First-principles data

## trigonal In₂GaAlAs₄ (P3m1), in the unit cell of In₂GaAlP₄
B3PW91 results
computed direct gap E_g,dir: 1.418 eV

## orthorhombic C₁₂H₄N₄S₃ (Pna2₁), under 1.5 GPa
DD-r²SCANH results
computed bandgap energy: 2.32 eV

## orthorhombic AgInS (Ima2)
vdW-DF-cx results
mean atomic volume: 25.4 Å3/atom

## tetragonal Fe₆AlSnC₂ (P4/mmm), P4/mmm site ordering, fraction of unlike pairs = 67%
RPA@PBEsol results
remark: doubtful: it includes the strain energy of another functional's geometry
energy relative to the ordered Fm3̄m structure: -0.023 meV per atom

## tetragonal Ba₄Hf₃S₁₀ (I4/mmm), +1.2% shear, axes [100] and [001]
HSE06 hybrid DFT results
computed direct gap E_g,dir: 1.775 eV

## orthorhombic Ca₂Co₂CuO₅ (Amm2), +2% biaxial strain in (001), no Poisson relaxation
PET-OMat-S (machine-learned potential) results
strain energy E_s: 5.385 meV per atom
avg. in-plane stress (+ = tension): 3.287 GPa

## tetragonal Cs₂NbO₃F (I4mm)
DFT-LDA results
orientationally averaged effective hole mass (harmonic average): 1.587 m₀

## SrCuTeF (P4/nmm)
r²SCAN+D3(BJ) results
orientationally averaged effective hole mass (harmonic average): 0.542 m₀

## carbon dioxide phase I
SCAN0 results
remark: doubtful: it includes the strain energy of another functional's geometry
energy relative to the P42/mnm phase: -10.10 meV per atom

## Ba2SrPbS4 (P2/m), on the lattice of Ba2SrCaS4
r2SCAN meta-GGA results
remark: doubtful
CBM effective mass: 0.48 m₀

## monoclinic C₆Cl₂N₄S₂ (P2₁/c), under 4 GPa
DFT-LDA results
computed direct gap E_g,dir: 1.177 eV

## trigonal WSSe (P3m1)
DFT-LDA results
remark: doubtful: it includes the strain energy of another functional's geometry
formation energy from the elements: -0.79 eV atom⁻¹

## hexagonal BaCaNH (P6₃mc), under uniaxial strain of +2.4% in the [0001] direction
TASK results
remark: doubtful
orientationally averaged effective hole mass (harmonic average): 1.761 m₀

## TiSn2NbTe8 (P3m1)
WC results
computed bandgap energy: 0.00 eV

## tetragonal V₄CrCo₃ (P4/mmm), (001) in-plane biaxial strain of -1%
DFT (PBEsol) results
density of states within about 0.2 eV of the Fermi energy: 1.010 states/eV per atom
spin polarization around the Fermi energy: 50.39 %
highest spin magnetic moment among all atomic sites: 1.191 Bohr magnetons
strain energy E_s: 2.447 meV per atom
avg. in-plane stress (+ = tension): -3.096 GPa

## tetragonal NiSn₂ (I4/mcm)
MS2 results
computed bandgap energy: 0.00 eV